DFT results

With EAM (force field), we obtain for PtAuAg10 in Cm a V/N of 17 A^3/atom.
With r2SCAN meta-GGA, we obtain for Zn3HgGe2Te8 in C2, monoclinic a V/N of 31 A^3/atom.
With PET-OMat-S (machine-learned potential), we obtain for BaNiGa2 in P21/m, monoclinic a V/N of 23 A^3/atom.
Calculations on Ir2CuNi in Pmm2 with PET-OMat-S (machine-learned potential) yield a V/N of 13 A^3/atom.
Calculations on LaYNi4Sn2 in P-6m2 with GGA-PBEsol yield a V/N of 18 A^3/atom.
With GGA-PBEsol, we obtain for Hf2Au3 in I4/mmm a V/N of 18 A^3/atom.
Calculations on Ba4PI5 in C2/m, monoclinic with GGA-PBEsol yield a V/N of 46 A^3/atom.
Calculations on SnGe2C3Si2 in P1, triclinic with OFR2 yield a V/N of 14 A^3/atom.